First-principles data

ScIBr (#11), two-dimensional crystal, 2-layer-thick film by r2SCAN+D3(BJ) => cleavage energy 0.23 J/m²
HfSTe (#164), Bi substituting for Te, substitution level 1/8 by optB88-vdW (remark: doubtful: it includes the strain energy of another functional's geometry) => substitution energy 1.57 eV
Pt3NiO8 (R-3m), sheet, 2 layers by rVV10 => hole mass (harmonic mean over directions) 4.499 m_e
magnesium sesquicarbide (010) surface (#12), slab thickness = 9.3 Å by HSE06 => ionization potential 4.60 eV